{"formula": "Al1 O9 V3", "sg": "C2/c", "case": "point defect Mg_Al", "xc": "r2SCAN with HSE06 band edges", "unpaired electrons (charge +1)": 0.00, "unpaired electrons (charge 0)": 1, "unpaired electrons (charge -1)": 0.00}
{"formula": "wurtzite AlAs", "case": "point defect Al_As", "xc": "r2SCAN with HSE06 band edges", "unpaired electrons (charge +2)": 2, "unpaired electrons (charge 0)": 2, "unpaired electrons (charge -1)": 1, "unpaired electrons (charge -2)": 0.00}
{"formula": "sinoite (Si2ON2)", "case": "point defect Ni_Si", "xc": "r2SCAN with HSE06 band edges", "remark": "further charges may be stable", "unpaired electrons (charge -1)": 3, "unpaired electrons (charge -2)": 2, "unpaired electrons (charge -3)": 1}
{"formula": "C12H10MgO5S", "sg": "C2/c", "case": "point defect N_O, 8f (0.02, 0.24, 0.97)", "xc": "r2SCAN+rVV10 with HSE06 band edges", "unpaired electrons (charge 0)": 1, "unpaired electrons (charge -1)": 0.00}
{"formula": "Ga1 Mg1 O4 Sc1", "sg": "Imma", "case": "point defect F_O, Wyckoff site 8h, x = 0, y = 0.01, z = 0.25", "xc": "r2SCAN with HSE06 band edges", "remark": "further charges may be stable", "unpaired electrons (charge +1)": 0.00, "unpaired electrons (charge 0)": 1}
{"formula": "Bi1 O4 Y1", "sg": "P2/c", "case": "point defect V_Bi", "xc": "r2SCAN with HSE06 band edges", "unpaired electrons (charge +3)": 0.00, "unpaired electrons (charge +2)": 1, "unpaired electrons (charge +1)": 0.00, "unpaired electrons (charge 0)": 1}
{"formula": "ordered Mg0.5Zn0.5Se", "sg": "P-4m2", "case": "point defect Fe_Mg", "xc": "r2SCAN+rVV10 with HSE06 band edges", "unpaired electrons (charge +1)": 5, "unpaired electrons (charge 0)": 4, "unpaired electrons (charge -1)": 3}
{"formula": "As1 Mg1 P1 Sn1", "sg": "I212121", "case": "point defect O_As", "xc": "r2SCAN+rVV10 with HSE06 band edges", "unpaired electrons (charge +1)": 0.00, "unpaired electrons (charge 0)": 1, "unpaired electrons (charge -1)": 0.00}
{"formula": "Al3 C3 Sc1", "sg": "P63/mmc", "case": "point defect B_C, Wyckoff position 4f (1/3, 2/3, 0.09)", "xc": "r2SCAN with HSE06 band edges", "unpaired electrons (charge 0)": 1, "unpaired electrons (charge -1)": 0.00}
{"formula": "Mg3 O8 V2", "sg": "R-3m", "case": "point defect Si_V", "xc": "r2SCAN with HSE06 band edges", "remark": "further charges may be stable", "unpaired electrons (charge 0)": 1, "unpaired electrons (charge -1)": 0.00}
{"formula": "Ge1 Ir1 Se1", "sg": "P21", "case": "point defect V_Se, 2a site at (0.15, 0.75, 0.62)", "xc": "r2SCAN with HSE06 band edges", "remark": "further charges may be stable", "unpaired electrons (charge 0)": 0.00, "unpaired electrons (charge -1)": 1, "unpaired electrons (charge -2)": 0.00}
{"formula": "triclinic Mg2V2O7", "case": "point defect Mg_i", "xc": "r2SCAN with HSE06 band edges", "remark": "further charges may be stable", "unpaired electrons (charge +2)": 0.00, "unpaired electrons (charge +1)": 1, "unpaired electrons (charge 0)": 2}
{"formula": "Ba1 O5 Ti2", "sg": "Pnma", "case": "point defect N_O, 4c site (0.33, 0.25, 0.07)", "xc": "r2SCAN with HSE06 band edges", "remark": "further charges may be stable", "unpaired electrons (charge +3)": 0.00, "unpaired electrons (charge +1)": 0.00, "unpaired electrons (charge 0)": 1, "unpaired electrons (charge -1)": 0.00}
{"formula": "beta-HfMo2O8", "sg": "C2/c", "case": "point defect H_i", "xc": "r2SCAN with HSE06 band edges", "unpaired electrons (charge +1)": 0.00, "unpaired electrons (charge 0)": 1}
{"formula": "As2 O8 Sr1 Zn2", "sg": "P21/c", "case": "point defect Li_Sr", "xc": "r2SCAN with HSE06 band edges", "unpaired electrons (charge +1)": 0.00, "unpaired electrons (charge 0)": 1, "unpaired electrons (charge -1)": 0.00}
{"formula": "O3 Se1 Zn1", "sg": "Pnma", "case": "point defect Cu_Zn", "xc": "r2SCAN with HSE06 band edges", "unpaired electrons (charge +1)": 2, "unpaired electrons (charge 0)": 1, "unpaired electrons (charge -1)": 0.00}
{"formula": "zinc-blende InP", "case": "point defect O_P", "xc": "r2SCAN+rVV10 with HSE06 band edges", "unpaired electrons (charge +1)": 0.00, "unpaired electrons (charge 0)": 1, "unpaired electrons (charge -1)": 0.00}
{"formula": "Ca1 Ge1 Mg3 N4", "sg": "Cm", "case": "point defect V_N, 2a site at (0.73, 0, 0.33)", "xc": "r2SCAN with HSE06 band edges", "remark": "further charges may be stable", "unpaired electrons (charge +3)": 0.00, "unpaired electrons (charge +2)": 1, "unpaired electrons (charge +1)": 0.00}
{"formula": "Al1 O4 V1", "sg": "C2/m", "case": "vanadium self-interstitial", "xc": "r2SCAN with HSE06 band edges", "remark": "further charges may be stable", "unpaired electrons (charge +5)": 0.00, "unpaired electrons (charge +4)": 1, "unpaired electrons (charge +3)": 2, "unpaired electrons (charge +2)": 3, "unpaired electrons (charge +1)": 4, "unpaired electrons (charge 0)": 3}
{"formula": "Hg1 Mg2 Te3", "sg": "Cc", "case": "point defect Ni_Mg, 4a site at (0, 0.08, 0)", "xc": "r2SCAN+rVV10 with HSE06 band edges", "unpaired electrons (charge +1)": 3, "unpaired electrons (charge 0)": 2, "unpaired electrons (charge -1)": 1}
{"formula": "Sr3In2P4", "sg": "Pnnm", "case": "Sn on In's site", "xc": "r2SCAN+rVV10 with HSE06 band edges", "remark": "further charges may be stable", "unpaired electrons (charge +1)": 0.00, "unpaired electrons (charge 0)": 1}
{"formula": "O5 Si1 Sr1 Ti1", "sg": "C2/c", "case": "point defect Al_Ti", "xc": "r2SCAN with HSE06 band edges", "unpaired electrons (charge +1)": 0.00, "unpaired electrons (charge 0)": 1, "unpaired electrons (charge -1)": 0.00}
{"formula": "Cu1 La3 Se7 Sn1", "sg": "P63", "case": "point defect V_Cu", "xc": "r2SCAN+rVV10 with HSE06 band edges", "remark": "further charges may be stable", "unpaired electrons (charge 0)": 1, "unpaired electrons (charge -1)": 0.00}
{"formula": "wurtzite-stannite Cu2HgSiS4", "case": "point defect Ni_Cu", "xc": "r2SCAN with HSE06 band edges", "unpaired electrons (charge +1)": 2, "unpaired electrons (charge 0)": 1, "unpaired electrons (charge -1)": 0.00}